Q: What does PET-OMat-S (machine-learned potential) give for In2AlGa5B2P10 (Cm)?
A: The G_VRH is 44.27 GPa, the VRH-averaged elastic modulus E is 111.7 GPa, the highest Gamma-point phonon wavenumber of the calculated cell is 707.7 cm⁻¹, the formation energy referenced to the R3m phases of InGa3BP5 and InAl3BP5 is 0.494 meV per atom, the Poisson's ratio (Hill) is 0.262 and the Vickers hardness predicted by an empirical model is 6.685 GPa.

Task: estimate the OFR2 result for Hf2TiPt2NiAl3 (Amm2).
Answer: average DOS within approximately ±0.4 eV of the Fermi level 0.436 states/eV per atom